{"compound": "ZrNI/WSe2 heterobilayer", "method": "r2SCAN+rVV10 with HSE06 band edges", "conduction band offset of the top layer with respect to the bottom layer [eV]": -0.706}
{"compound": "HfS2 on phosphorene", "method": "r2SCAN+rVV10 with HSE06 band edges", "conduction band offset of the top layer with respect to the bottom layer [eV]": -0.948}
{"compound": "YOI/HfS2 heterobilayer", "method": "r2SCAN+rVV10 with HSE06 band edges", "conduction band offset of the top layer with respect to the bottom layer [eV]": 2.46}
{"compound": "MgCl2/PdS2 heterobilayer", "method": "r2SCAN+rVV10 with HSE06 band edges", "conduction band offset of the top layer with respect to the bottom layer [eV]": 2.21}
{"compound": "ScOBr/HfS3 heterobilayer", "method": "r2SCAN+rVV10 with HSE06 band edges", "conduction band offset of the top layer with respect to the bottom layer [eV]": 1.32}
{"compound": "W0.75Mo0.25Se2/PtTe2 heterobilayer", "method": "r2SCAN+rVV10 with HSE06 band edges", "conduction band offset of the top layer with respect to the bottom layer [eV]": 0.294}
{"compound": "Mg(OH)2 on Mo0.75W0.25Se2", "method": "r2SCAN+rVV10 with HSE06 band edges", "conduction band offset of the top layer with respect to the bottom layer [eV]": 2.81}
{"compound": "Ca(OH)2 on WTeS", "method": "r2SCAN+rVV10 with HSE06 band edges", "conduction band offset of the top layer with respect to the bottom layer [eV]": 3.37}
{"compound": "CH/InSe heterobilayer", "method": "r2SCAN+rVV10 with HSE06 band edges", "conduction band offset of the top layer with respect to the bottom layer [eV]": 3.01}
{"compound": "In2Se3-tet/HfSe2 heterobilayer", "method": "r2SCAN+rVV10 with HSE06 band edges", "conduction band offset of the top layer with respect to the bottom layer [eV]": 0.751}
{"compound": "CdI2/PtTeS heterobilayer", "method": "r2SCAN+rVV10 with HSE06 band edges", "conduction band offset of the top layer with respect to the bottom layer [eV]": 1.64}
{"compound": "WTeS/MoSe2 heterobilayer", "method": "r2SCAN+rVV10 with HSE06 band edges", "conduction band offset of the top layer with respect to the bottom layer [eV]": -0.535}